{"compound": "a-HfO2 (6.7 OH/nm²)", "system": "surface Hf atom (bonded to 6 O, and to N of the adsorbate; 3.2 Å below the adsorbate-free surface's top heavy atom) beside intact adsorbed BuNH2, at a coverage of 0.84/nm²", "method": "HSE06 ΔSCF on r2SCAN+rVV10 geometries", "remark": "its lab check passed, but had no case like this; one small patch, and a learned potential made the glass; less sure for a transition metal in a compound", "Hf 4f7/2 core-level shift with respect to the substrate line [eV]": 0.22}